DFT results

CaLa2RhO6 (R-3), -2.25% biaxial strain in the (0001) plane; OFR2 (remark: doubtful: the average over energy may be far from the value at the Fermi level itself, and can even change the other way); average DOS within approximately ±0.2 eV of the Fermi level 0.519 states/eV per atom
Hg1 Pb3 Se4 (P4/mmm, No. 123); PBEsol; average DOS within approximately ±0.2 eV of the Fermi level 0.170 states/eV per atom
anti-CdCl2-type diyttrium carbide; LDA; average DOS within approximately ±0.2 eV of the Fermi level 0.956 states/eV per atom; mean Fermi speed 2.158 10⁵ m/s
Co1 Mn1 Si1 (I4mm, No. 107), keeping the MnCoGe lattice; PBEsol+SOC; average DOS within approximately ±0.2 eV of the Fermi level 0.754 states/eV per atom; maximum site-projected spin moment 2.124 μ_B; largest orbital moment magnitude on any atom 0.023 μ_B [observed: unstrained Co1 Mn1 Si1 (TiNiSi type, Pnma): ordered moment 3 μB (for Mn, approximate)]